Calculated properties

crystal; case; functional; shortest non-bonded adsorbate Cl to surface Ag distance [angstrom]; maximum change in B–Cl bond length upon adsorption [angstrom]
BCl3 adsorbed on bare Ag(111); coverage 0.87 per nm², intact; r2SCAN+rVV10; 3.28; 0.003